DFT results

compound	space group	case	functional	remark	result
TaRhAl2	P4/mmm	(110) surface, 16.5 Å film	SOGGA	-	D(E) averaged from about 0.2 eV below to about 0.2 eV above EF 0.457 states/eV per atom
BiInN2Sc4	No. 187	-	TM	-	D(E) averaged from about 0.2 eV below to about 0.2 eV above EF 0.495 states/eV per atom
BaInSr	-	(110) thin film, t ≈ 14 Å, outermost Ba atoms replaced with Na	GGA-PBEsol	-	D(E) averaged from about 0.2 eV below to about 0.2 eV above EF 1.322 states/eV per atom
cobalt diselenide (CoSe2)	No. 164	2D sheet, layer count 2	r²SCAN	-	D(E) averaged from about 0.2 eV below to about 0.2 eV above EF 0.615 states/eV per atom
(010) Al5CuPtSr surface	No. 44	14.6 Å thick layer	r2SCAN+D3(BJ)-ATM+SOC	-	D(E) averaged from about 0.2 eV below to about 0.2 eV above EF 0.294 states/eV per atom
(100) Mn2Ni4Zn3 surface	No. 12	11.2 Å thick layer	HSEsol	-	D(E) averaged from about 0.2 eV below to about 0.2 eV above EF 0.331 states/eV per atom; spin polarisation of the electronic states near the Fermi level -19.64 %; largest local spin magnetic moment μ_spin 4.224 μB
(10-10) CoSn8 surface	No. 189	13.9 Å thick layer	GGA-PBEsol	-	D(E) averaged from about 0.2 eV below to about 0.2 eV above EF 0.564 states/eV per atom
Hf2VSnS8	P2/m	sheet, 2 layers	vdW-DF-C09	-	D(E) averaged from about 0.2 eV below to about 0.2 eV above EF 0.347 states/eV per atom; spin polarisation of the electronic states near the Fermi level 97.15 %; largest local spin magnetic moment μ_spin 1.088 μB
(001) GaRh5Y6 surface	No. 71	7.2 Å thick layer	r²SCAN	-	D(E) averaged from about 0.2 eV below to about 0.2 eV above EF 0.675 states/eV per atom
In5N3P2	No. 160	-	DFT-LDA	-	D(E) averaged from about 0.2 eV below to about 0.2 eV above EF 0.075 states/eV per atom
(10-11) CuPt2 surface	No. 166	11.6 Å thick layer	HSE	-	D(E) averaged from about 0.2 eV below to about 0.2 eV above EF 0.665 states/eV per atom
(010) MoPd5 surface	No. 65	17.4 Å thick layer	HSE	-	D(E) averaged from about 0.2 eV below to about 0.2 eV above EF 0.531 states/eV per atom
(100) P2PdRhSr surface	No. 119	4.1 Å thick layer	r²SCAN	-	D(E) averaged from about 0.2 eV below to about 0.2 eV above EF 0.599 states/eV per atom
C5Ti3V2	-	(010) thin film, roughly 8 angstroms thick	HSE	-	D(E) averaged from about 0.2 eV below to about 0.2 eV above EF 0.183 states/eV per atom
(11-20) CuInSc surface	No. 194	4.5 Å thick layer	r²SCAN	-	D(E) averaged from about 0.2 eV below to about 0.2 eV above EF 0.985 states/eV per atom
(110) NbSnTiV surface	No. 216	4.5 Å thick layer	GGA-PBEsol	-	D(E) averaged from about 0.2 eV below to about 0.2 eV above EF 1.088 states/eV per atom; spin polarisation of the electronic states near the Fermi level 5.49 %; largest local spin magnetic moment μ_spin 0.409 μB
YAg2Al2	P4/nmm	-	r²SCAN	-	D(E) averaged from about 0.2 eV below to about 0.2 eV above EF 0.465 states/eV per atom
(0001) Al3Cr surface	No. 194	9.1 Å thick layer	r²SCAN	-	D(E) averaged from about 0.2 eV below to about 0.2 eV above EF 0.482 states/eV per atom; spin polarisation of the electronic states near the Fermi level -18.38 %; largest local spin magnetic moment μ_spin 3.352 μB
Ba2Sr3Pd	Immm	(100) surface, 11.0 Å film	rMS-RPBEl	-	D(E) averaged from about 0.2 eV below to about 0.2 eV above EF 1.131 states/eV per atom
cubic Pt3Zr	-	-	optB86b-vdW	-	D(E) averaged from about 0.2 eV below to about 0.2 eV above EF 0.181 states/eV per atom; mean carrier speed at the Fermi energy 3.599 10⁵ m/s
(100) GaGePt2Y surface	No. 129	8.3 Å thick layer	HISS	doubtful	D(E) averaged from about 0.2 eV below to about 0.2 eV above EF 0.365 states/eV per atom
Al4Ir2Mn	-	(0001) thin film, film thickness ~13 Å, plane indexed on the ordered lattice, Ga replacing the outermost Al atoms	r2SCAN+SOC	-	D(E) averaged from about 0.2 eV below to about 0.2 eV above EF 0.380 states/eV per atom; largest local spin magnetic moment μ_spin 3.501 μB; max. abs. orbital moment on a single atom 0.033 μB
(10-10) Cu6La2Sr surface	No. 191	19.1 Å thick layer	r²SCAN	-	D(E) averaged from about 0.2 eV below to about 0.2 eV above EF 0.689 states/eV per atom
Ni3C	P6322	(11-20) surface, 9.0 Å film	HISS	-	D(E) averaged from about 0.2 eV below to about 0.2 eV above EF 0.356 states/eV per atom
MnFe8	I4/mmm	-	GGA-PBEsol	-	D(E) averaged from about 0.2 eV below to about 0.2 eV above EF 1.027 states/eV per atom; spin polarisation of the electronic states near the Fermi level 45.45 %; largest local spin magnetic moment μ_spin 2.114 μB
(001) IrSnY surface	No. 62	11.9 Å thick layer	GGA-PBEsol	-	D(E) averaged from about 0.2 eV below to about 0.2 eV above EF 0.645 states/eV per atom
(100) Al3Ga2Zn2 surface	No. 12	11.4 Å thick layer	BLYP	-	D(E) averaged from about 0.2 eV below to about 0.2 eV above EF 0.380 states/eV per atom
(010) Mg2SiZn surface	No. 38	11.7 Å thick layer	WC	-	D(E) averaged from about 0.2 eV below to about 0.2 eV above EF 0.337 states/eV per atom
(110) CuTa5 surface	No. 12	12.8 Å thick layer	r2SCAN+SOC	-	D(E) averaged from about 0.2 eV below to about 0.2 eV above EF 0.907 states/eV per atom
Ag5Mg4Zn	-	(110) thin film, t ≈ 9 Å, outermost Mg atoms replaced with In	r²SCAN	doubtful	D(E) averaged from about 0.2 eV below to about 0.2 eV above EF 0.329 states/eV per atom
BRu3	No. 63	-	N12	-	D(E) averaged from about 0.2 eV below to about 0.2 eV above EF 0.833 states/eV per atom
MgHf2C	R3m	(11-20) surface, 8.1 Å film	HISS	-	D(E) averaged from about 0.2 eV below to about 0.2 eV above EF 0.423 states/eV per atom